DFT results

1. HfO2 (Pca21), Al on Hf's site next to N on O's site, charge +3, spin 1/2, on the O site with 3 Hf at a mean 2.10 Å, about C1 symmetry, nucleus: O with 1 Al at 1.89 Å and 3 Hf at 2.15 to 2.26 Å, 2.59 Å from the atom with the most spin: r2SCAN on HSE06 geometries (remark: the electron may be partly the host's own) quadrupole coupling eQVzz/h of ¹⁷O -1.95 MHz, net spin on the atom (in its Voronoi cell) 0.012 electrons
2. sapphire (Al2O3), Ag replacing Al (Ag(Al)), charge -1, spin 1/2, about C1 symmetry, nucleus: O with 3 Al at 1.80 to 1.92 Å and 1 Ag at 2.27 Å, 2.27 Å from the atom with the most spin: r2SCAN on HSE06 geometries quadrupole coupling eQVzz/h of ¹⁷O 2.12 MHz, net spin on the atom (in its Voronoi cell) 0.053 electrons